Calculated properties

According to r2SCAN+rVV10, a (101̄)-oriented surface of BiScSe₃ (P2₁/m, monoclinic) (terminated by Se over Se and Sc, from the bulk band edges) has an electron affinity of 4.5 eV. According to HSE06, the (011) surface of Sb2Te2S (Pnma) (ending in Te over Sb, from the bulk band edges) has an electron affinity of 4.7 eV.